DFT results

[SevenNet-l3i5 (machine-learned potential)] monoclinic TlPF4 (space group #5): V/N = 21 A^3/atom
[HSEsol] Ta5Pt (space group Cmmm) (remark: without LO-TO splitting): ω_max(Γ) = 194 1/cm
[MACE-MPA-0 (machine-learned potential)] monoclinic LiAuP2 (space group #8): lowest zone-centre optic mode frequency (negative when imaginary) = 104.9 1/cm
[PBEsol] monoclinic Cu2CrGaO4 (space group #12): bulk modulus B = 169 GPa